Calculated properties

At the MACE-MPA-0 (machine-learned potential) level, NbPd2Ti (space group P4/mmm, No. 123) shows a lowest optical phonon frequency at Γ (imaginary shown as negative) of 112.2 1/cm.
According to GGA-PBEsol, As2BiCd2SbSn2 (space group C2, No. 5) (-1.2% uniaxial strain along [100]) has a lowest optical phonon frequency at Γ (imaginary shown as negative) of 28.83 1/cm.
At the r²SCAN level, GaKSi (space group P-6m2, No. 187) shows a lowest optical phonon frequency at Γ (imaginary shown as negative) of 93.13 1/cm.
At the GGA-PBEsol level, CuInSn (space group R-3m, No. 166) shows a lowest optical phonon frequency at Γ (imaginary shown as negative) of 57.12 1/cm, a ρ_ab (phonon-limited, 300 K) of 8.283 micro-ohm cm, a phonon-limited resistivity along the c axis at 300 K of 7.767 micro-ohm cm, a λ of 0.396 and an average distance an electron travels between collisions at 300 K of 13.53 nm.
At the r²SCAN level, C3Si2 (space group I-4m2, No. 119) (at 2.5 GPa) shows a lowest optical phonon frequency at Γ (imaginary shown as negative) of 231.2 1/cm, a directionally averaged lattice thermal conductivity κ_L at 300 K of 81.34 W m-1 K-1, a κ_L perpendicular to c at 300 K of 88.33 W m-1 K-1 and an average lattice thermal conductivity of the isotopically pure crystal at 300 K of 87.05 W m-1 K-1.
According to HSE, CrNZr (space group P4/nmm, No. 129) has a lowest optical phonon frequency at Γ (imaginary shown as negative) of 83.42 1/cm.
According to PET-OMAD-S (machine-learned potential), Ru3V2Zn (space group P4/mmm, No. 123) (-0.8% uniaxial strain along [001]) has a lowest optical phonon frequency at Γ (imaginary shown as negative) of 115.2 1/cm.
At the HSE level, BaAg2Sn2 (space group I4/mmm) shows a lowest optical phonon frequency at Γ (imaginary shown as negative) of 26.18 1/cm.
Experiment gives unstrained SiO2 (amorphous) an electronic permittivity of 2.1. Experiment gives unstrained SiO2 (quartz, P3121) a refractive index of 1.55 (average index). At the r²SCAN level, SiO2 (space group Ibam) (-1.2% biaxial strain in the (010) plane) shows a lowest optical phonon frequency at Γ (imaginary shown as negative) of -60.68 1/cm, a relative permittivity ε_r (electronic contribution, averaged over directions) of 2.367 and a direction-averaged n(0) of 1.538.
According to GGA-PBEsol, I4Li2Pb (space group C2/m, No. 12) has a lowest optical phonon frequency at Γ (imaginary shown as negative) of 19.18 1/cm, a relative permittivity ε_r (electronic contribution, averaged over directions) of 4.821 and a direction-averaged n(0) of 2.196.
According to LDA, ordered GeS0.5Te0.5Se (space group Cm, No. 8) (on the lattice of Si2STeSe2) has a lowest optical phonon frequency at Γ (imaginary shown as negative) of 54.48 1/cm.
According to HSE, Cl6CsFrTi (space group F-43m, No. 216) has a lowest optical phonon frequency at Γ (imaginary shown as negative) of 38.86 1/cm.
At the GGA-PBEsol level, MoN2RuTi2 (space group Imm2, No. 44) shows a lowest optical phonon frequency at Γ (imaginary shown as negative) of 173.9 1/cm, a λ of 0.314 and an average distance an electron travels between collisions at 300 K of 5.505 nm.
At the r²SCAN level, AsGa2N (space group P3m1, No. 156) (+0.5% biaxial strain in the (11-20) plane) shows a lowest optical phonon frequency at Γ (imaginary shown as negative) of 53.07 1/cm.
According to HSE, Ni5Sc (space group F-43m, No. 216) has a lowest optical phonon frequency at Γ (imaginary shown as negative) of 121.5 1/cm.
According to HSE, AlBCr2 (space group P6_3/mmc, No. 194) (+0.8% uniaxial strain along [11-20]) has a lowest optical phonon frequency at Γ (imaginary shown as negative) of 139.7 1/cm.
At the SevenNet-l3i5 (machine-learned potential) level, anti-ThCr2Si2-type BiLa2O2 shows a lowest optical phonon frequency at Γ (imaginary shown as negative) of 52.86 1/cm.
At the HSE level, Pt2Zr (space group Immm, No. 71) (on the lattice of NbPt2) shows a lowest optical phonon frequency at Γ (imaginary shown as negative) of 103.8 1/cm.
According to SevenNet-0 (machine-learned potential), HfLaOY2 (space group P4/mmm, No. 123) (remark: doubtful: it relaxed to a cell whose proportions differ from the given one's by over 8%) has a lowest optical phonon frequency at Γ (imaginary shown as negative) of -239.8 1/cm.
At the r²SCAN level, BHf5N4 (space group I4/m, No. 87) (at 1.5 GPa) shows a lowest optical phonon frequency at Γ (imaginary shown as negative) of 126.0 1/cm.
According to GGA-PBEsol, CoNi5 (space group P4/mmm, No. 123) (+1.6% uniaxial strain along [110], other dimensions held) has a lowest optical phonon frequency at Γ (imaginary shown as negative) of 110.8 1/cm.
At the r²SCAN level, Ca3O6W (space group C2/m, No. 12) shows a lowest optical phonon frequency at Γ (imaginary shown as negative) of 14.35 1/cm, a relative permittivity ε_r (electronic contribution, averaged over directions) of 4.033 and a direction-averaged n(0) of 2.008.
At the r²SCAN level, L12-ordered NiPt3 shows a lowest optical phonon frequency at Γ (imaginary shown as negative) of 118.8 1/cm.
At the r²SCAN level, K2P2PbSn (space group P3m1, No. 156) shows a lowest optical phonon frequency at Γ (imaginary shown as negative) of 35.72 1/cm.
At the r²SCAN level, CaMnF6 (space group R-3) (+1.5% biaxial strain in the (0001) plane) shows a lowest optical phonon frequency at Γ (imaginary shown as negative) of 99.19 1/cm.
According to GGA-PBEsol, ordered Ba0.75Ca0.25 (space group Cmmm, No. 65) has a lowest optical phonon frequency at Γ (imaginary shown as negative) of 20.99 1/cm, a λ of 0.353 and an average distance an electron travels between collisions at 300 K of 6.465 nm.
At the HISS level, MnO3Si (space group R-3, No. 148) shows a lowest optical phonon frequency at Γ (imaginary shown as negative) of 181.8 1/cm.
At the LDA level, ZrTiSe4 (space group P2/m) shows a lowest optical phonon frequency at Γ (imaginary shown as negative) of 64.10 1/cm.
According to Stillinger-Weber (force field), ordered CdS0.25Se0.5Te0.25 (space group P-4m2, No. 115) (at 4 GPa) has a lowest optical phonon frequency at Γ (imaginary shown as negative) of 63.16 1/cm.
According to r²SCAN, BaLi2SiTe3Se (space group Cm) has a lowest optical phonon frequency at Γ (imaginary shown as negative) of 49.76 1/cm.
According to PBEsol+D3(BJ), AlSb (space group F-43m) (-1% uniaxial strain along [110]) has a lowest optical phonon frequency at Γ (imaginary shown as negative) of 330.5 1/cm.
According to rVV10, HfPt2Se8Sn (space group P2/m, No. 10) (-1.2% uniaxial strain along [100]) has a lowest optical phonon frequency at Γ (imaginary shown as negative) of -65.49 1/cm.